DFT results

Crystal  Symmetry  System  Functional  Remark  Formation energy [eV]
tetragonal ordered Hf0.5Zr0.5Se2  I-4m2, #119  Hf_Zr[0], 30-atom supercell, referenced to the pure elements  LDA  doubtful: it includes the strain energy of another functional's geometry  0.15